Calculated properties

PBE0 gives Cl substituting for O in tetragonal scheelite BiVO4 [I41/a] (6.25% Cl) (remark: doubtful: differences from other cells or methods may come from unequal k-meshes, smearings or other settings) a largest spin moment on one atom of 0.708 μB.
PBEsol gives iron thiochromite [I4₁/amd] a lattice constant a of 6.859 Å and a lattice constant c of 9.691 Å.
EAM (force field) predicts that Co2AgCu4 [C2/m] has a lowest optical phonon at the zone centre (negative if imaginary) of 80.02 cm⁻¹.
PBE+D3 predicts that a (010)-oriented Hg1 Mg2 O4 Zn1 surface [Amm2] (15.9 Å thick film) has an electron affinity of 5.05 eV.
PBEsol gives a (010)-oriented Ge2 S1 Te1 surface [Cm] (10.0 Å thick film) an ionization energy of 4.71 eV.
PBEsol predicts that ScYN2 [P4/mmm] has a volume of 12.8 Å³ per atom.
PBE gives substitutional W on the vanadium site in C15 HfV₂ (on 1 of 16 sublattice sites) a lattice constant a of 7.340 Å, a mean distance from the doped site to its 6 nearest neighbours of 2.623 Å and a change in volume per atom of 0.827 %.
PBEsol gives In1 Na5 S2 Se2 [P2₁] a formation energy of -0.99 eV per atom.
r2SCAN+rVV10 predicts that an ultrathin sheet of Bi1 S1 Sb1 Te2 [R3m] (2-layer stack) (remark: doubtful) has an electron affinity of 4.54 eV.
HSEsol predicts that a slab cut parallel to the (100) plane of Al3 As1 N2 (thickness t ≈ 10 Å (ordered-cell indices), Sb substitution at the outermost As sites) has a calculated smallest direct gap of 2.025 eV.
PBEsol gives a (010)-oriented Mo1 W1 surface [Cmme] (4.4 Å thick film) a mean distance to the nearest neighbour of 2.562 Å, a distance between the film's outermost nuclei of 2.081 Å and a shortest distance between two atoms of 2.518 Å.
PBE predicts that the (100) surface of HfO2 [P42/nmc] (7.2 Å film) has a surface energy of 0.91 J/m².